SevenNet-l3i5 (machine-learned potential) gives a (11-20)-oriented surface of Sc$_2$Zr$_3$Zn$_2$ intermetallic (R3m) (film thickness 11.9 Å) a surface energy σ of 0.9 J/m^2.

HSE06 hybrid DFT predicts that a neutral missing Ca atom (VCa) (13-fold site) in Ca$_5$In$_2$ intermetallic (C2/c) (28 atoms per supercell) has a DOS near E$_F$ (about ±0.4 eV) of 0.609 states/eV per atom.